Formula	System	Method	Remark	Result
gas-phase reaction Ga(NEt2) → Ga(NHEt) + C2H4	-	ωB97M-V//PBE0-D3(BJ)	not checked against measurements; a lower saddle may have been missed	single-step enthalpy barrier at 298 K 277.5 kJ/mol; single-step barrier height in Gibbs free energy at 298 K and 1 bar 275 kJ/mol; single-step barrier height in Gibbs free energy at 500 K and 1 bar 274 kJ/mol; single-step barrier height in Gibbs free energy at 700 K and 1 bar 274 kJ/mol
gas-phase reaction Hf(NHiPr)(NMe2)3 → Hf(NH2)(NMe2)3 + propene	-	ωB97M(2)//PBE0-D3(BJ)	not checked against measurements	single-step enthalpy barrier at 298 K 289.3 kJ/mol
gas-phase reaction BF3 + H2S → BF2(SH) + HF	-	CCSD(T)//PBE0-D3(BJ)	not checked against measurements; the barrier from the reactants' complex may be much higher	one-step barrier height in enthalpy at 298 K with respect to the free reactants 132.1 kJ/mol
silyl-transfer reaction AlH(CH3)2 + SiH2Cl2 → Al(SiHCl2)(CH3)2 + H2 in the gas phase	-	CCSD(T)//ωB97X-D3(BJ)	not checked against measurements	ΔH‡(298 K) relative to separated reactants on the singlet surface 109.1 kJ/mol
gas-phase reaction Ru(C6H6) + C6H5OH → RuH(OC6H5)(C6H6)	second reactant: a molecular model of a phenolic hydroxyl; surface modeled: an oxidised carbon mask, or a resist	PBE0-D3(BJ)//ωB97X-D3(BJ) (ωB97X-V for some structures)	not checked against measurements; another of the model's groups binds in the highest saddle, which may lie too low	Δ‡H at 298 K (triplet PES, referenced to separated reactants) 4.3 kJ/mol
gas-phase reaction HCl + SiH(OSiH3)3 → H2 + SiCl(OSiH3)3	second reactant: a molecular model of a hydride; surface modeled: silica	CCSD(T)//ωB97X-D3(BJ)	not checked against measurements	ΔH‡(298 K) relative to separated reactants on the singlet surface 139.9 kJ/mol
gas-phase reaction HfEt4 → HfHEt3 + C2H4	-	ωB97M(2)//PBE0-D3(BJ)	not checked against measurements; the saddle lies below the separated products	single-step enthalpy barrier at 298 K 105.0 kJ/mol
the gas-phase reaction POCl3 + H2O → POCl2(OH) + HCl	-	PBE0-D3(BJ)	not checked against measurements; the barrier from the reactants' complex may be much higher	one-step barrier height in enthalpy at 298 K with respect to the free reactants 145.8 kJ/mol; activation entropy at 298 K and 1 bar for a single step, relative to separated reactants -145 J/(mol K)
gas-phase addition reaction of RuOF4 with H2 giving RuH(OH)F4	-	r²SCAN-D4//ωB97X-D3(BJ)	not checked against measurements; spin-contaminated	ΔH‡(298 K) relative to separated reactants on the singlet surface 174.7 kJ/mol
gas-phase reaction BH2(OSiMe3) → BH + SiMe3(OH)	-	PBE0-D3(BJ)	not checked against measurements; the saddle lies below the separated products	single-step enthalpy barrier at 298 K 451.4 kJ/mol; ΔS‡ (298 K, 1 bar), one step 13 J/(mol K)
the gas-phase abstraction RhCl3 + H → RhCl2 + HCl	-	PBE0-D3(BJ)//ωB97X-D3(BJ)	the same calculation in ωB97M-V missed its lab check on activation energies; a ground state's spin is unsure	activation enthalpy at 298 K relative to the separated reactants on the doublet surface -207.9 kJ/mol
gas-phase reaction Ti(OMe)4 + H2S → Ti(OMe)3(SH) + MeOH	-	r²SCAN-D4//PBE0-D3(BJ)	not checked against measurements; the saddle lies below the separated products; the barrier from the reactants' complex may be much higher	one-step barrier height in enthalpy at 298 K with respect to the free reactants 13.2 kJ/mol